When the reaction CH3CH2CH2* → CH3CH2CH* + H* on Co(0001) is calculated with r2SCAN+rVV10//rev-vdW-DF2 (remark: not checked against measurements), the reaction energy for separately adsorbed reactants and products is 0.08 eV.
We ran ωB97M-V//ωB97X-D3(BJ) on the gas-phase dissociative ionization e⁻ + dmbd → CH3C(CH2)C(CH2)2 + H⁺ + 2 e⁻ (parent molecule: 2,3-dimethyl-1,3-butadiene) and found that its reaction threshold energy from thermochemistry at 0 K is 17.28 eV.
When atomic F surface species on the Al-terminated (110) face of Al<sub>3</sub>Ta is calculated with optB88-vdW//rev-vdW-DF2 (remark: the same calculation in rev-vdW-DF2 missed its lab check), the binding energy to the surface (negative if bound) is -5.59 eV and the reaction energy of formation from gaseous HF and gaseous H<sub>2</sub> is -1.79 eV.
When an N atom (bonded to 2 C and Si) of intact adsorbed SiMe2(NMe2)2 on dried amorphous SiO<sub>2</sub> surface with strained, exposed Si and a free OH density of 1.4 nm⁻² (θ = 0.69 nm⁻²) is calculated with HSE06 ΔSCF on r2SCAN+rVV10 geometries (remark: not checked against measurements; one small patch, and a learned potential made the glass; the surface is metastable, as it has a lower form), the N 1s binding energy shift relative to N bonded to 2 C and one Si in gas-phase SiMe2(NMe2)2 is 1.39 eV.
We ran ωB97M-V/SMD//B3LYP-D4 on the second intermediate in the aqueous cleavage of the Si-O bond of Si(OH)3-OB(OH)3⁻ (a cluster model of borosilicate glass) by water (helped by H3PO4) (3 further explicit waters, etchant at 1 mol/L, associative path; at this point: adduct) and found that its Wiberg index of the scissile Si–O bond to the leaving group is 0.36, its charge of the central Si in Knizia's intrinsic atomic orbital scheme is 1.88 e and its IAO charge on the leaving O is -0.72 e.
We ran B3LYP-D4/C-PCM on the third intermediate in the aqueous cleavage of the Si-N bond of Si(NHSiH3)3-NH2 (a cluster model of silicon nitride) by HO2⁻ (keeping its O-O bond) (3 further explicit waters, etchant at 1 mol/L, associative path; at this point: adduct) and found that its Si-N bond distance (bond to the leaving group) is 2.052 Å.
When the intermediate in the aqueous cleavage of the In-P bond of InCl2(H2O)-PH2 (a cluster model of InP) by acid hydrolysis with H3O⁺ (3 further explicit waters, etchant at 1 mol/L, hydrolysis; at this point: with the bond whole and no new group other than water on the metal) is calculated with ωB97M-V/SMD//B3LYP-D4, the Wiberg index of the scissile In–P bond to the leaving group is 0.52, the charge of the central In in Knizia's intrinsic atomic orbital scheme is 1.23 e and the IAO charge on the leaving P is 0.23 e.
We ran HSE06 on r2SCAN+rVV10 geometries on a free-standing (100) film of 6 cation layers cut from brookite (Pbca) TiO2 (indexed on a 9.2 × 5.4 × 5.1 Å cell, with 1 × (O added as a peroxide) on each face per 28 Å² cell) (remark: this method missed its lab check; the k-mesh can miss a band edge) and found that its ionization energy (IE) from the bulk VBM to the mean vacuum level of the two faces is 8.91 eV.
We ran r2SCAN on an O atom (bonded to 2 In and 1 Ga at 1.85 to 2.22 Å) in a-InGaZnO (In:Ga:Zn = 1:1:2) (quenched structure 6, no defects) (remark: such values missed their lab check; a learned potential made the glass) and found that its ¹⁷O QCC (C_Q) is 5.83 MHz and its EFG tensor asymmetry is 0.33.
We ran r2SCAN+rVV10 on a tetragonal P4mm BaTiO<sub>3</sub>(001) ferroelectric capacitor with Au(001) electrodes under short-circuit boundary conditions (17 cation planes thick, ending in TiO2, fcc Au strained to fit the film, abrupt single-domain model, at the interface that the polarization points toward) (remark: not checked against measurements) and found that its distance between the film's outermost cation plane and the first electrode plane is 2.54 Å, its Δz<sub>buckling</sub> (first electrode layer) is 0.00 Å, its area-normalized Bader charge of the adjacent half-electrode is 0.24 e/nm², its mean QTAIM charge of the outermost O atoms in the film is -1.20 e and its z(outermost O) − z(outermost cations) in the film (z pointing outward) is 0.07 Å.
When the half-monolayer (2×1)-O structure on Mo(110), with O in threefold-coordinated hollows, after adsorbing F at an areal density of 14.3 × 10¹⁴ cm⁻² (1.12 nm^2 surface supercell) is calculated with r2SCAN+rVV10 (remark: a rebuilt layer, which a real surface needn't reach), the mean Bader charge of added F bonded to 2 Mo is -0.64 e and the mean F-Mo bond distance for added F coordinated to 2 Mo is 2.051 Å.
We ran r2SCAN on an In atom (bonded to 5 O; 2.88 Å from the defect) at an O vacancy holding two H (charge +2; as one H on metal and a hydroxyl; the missing O was bonded to 3 In; nearest metals In at 2.1 Å, In at 2.2 Å, In at 2.9 Å, Zn at 3.5 Å and In at 3.6 Å) in amorphous In-Zn oxide (In:Zn = 1:5) (remark: not checked against measurements; a learned potential made the glass; without the cell's charged background, about 0.2 eV higher per unit of positive charge; with the core hole its sign may differ) and found that its In 1s binding energy shift without final-state effects, relative to the In average in the defect-free film is 0.13 eV and its initial-state In 1s core-level binding energy shift relative to the same atom in the defect-free structure is 0.19 eV.
We ran DD-PBE0 on hydrogen interstitial (H_i) in low-density amorphous InGaZnO<sub>4</sub>, density 4.75 g/cc (model 7 (168 atoms/cell), Fermi level at E<sub>C</sub>, reservoir ½H<sub>2</sub>) (remark: a learned potential made the glass; not checked against measurements; includes a lasting rearrangement of the glass) and found that its formation energy of a hydroxyl with two nearby trapped electrons at the most stable site in charge state -1 is -1.32 eV.
When Cl substituting for Ni at the coincidence interface of NiAl(110) with two sheets of graphene (one solute atom per 1.04 nm², matched at 9:20 surface cells, rotated by 30°, graphene strained by 0.8% and -1.2%) is calculated with r2SCAN+rVV10 (remark: the same calculation in r2SCAN missed its lab check; an idealized interface, with no sites tried inside the graphene), the ΔW<sub>sep</sub> per solute atom (Rice-Wang), solute on the NiAl fracture surface, negative for embrittlement is -0.60 eV and the solute effect on work of separation, ΔW<sub>sep</sub> per unit area, solute on the NiAl cleavage surface is -0.09 J/m².
We ran HSE06 on the point defect C<sub>Se</sub> in wurtzite CdSe and found that its FWHM at 300 K of the luminescence from electron capture by a centre of charge 0 is 0.37 eV.
When a short-circuited Ru(0001)/HfO<sub>2</sub>(111)/Ru(0001) capacitor with a polar Pca2_1 film (thickness 6 cation layers, hcp-Ru strained to the film's in-plane lattice, single domain, abrupt interfaces, cubic fluorite as the polarization reference) is calculated with r2SCAN+rVV10 (remark: not checked against measurements), the fraction of the bulk out-of-plane polarization retained at the center of the film is 108 %.